Calculated properties

* GeSi2 (Cm, no. 8), +1.5% uniaxial strain along [001]: PBE unit-cell parameter a 14.56 Å, unit-cell edge length b 3.914 Å, c 9.518 Å, ρ 3.288 g/cm^3, nearest-neighbor distance averaged over all atoms 2.395 Å, shortest Si–neighbor distance in the first coordination shell 2.365 Å
* Al3B5N8 (P3m1, no. 156), at 2 GPa: LDA mean atomic volume 9.0 Å3/atom